Computed values

According to HSE06, Al_Ga in GaCoY (P31m, no. 157) (1 out of 9) (remark: doubtful: the cells may differ in a second way, such as a distortion that only some of them made, so their differences needn't come from the stated change) has an energy of substitution of -0.33 eV.

At the r2SCAN level, Nb substituting for W in WPt3 (P63/mmc) (1 in 6) shows an energy of substitution of -2.03 eV.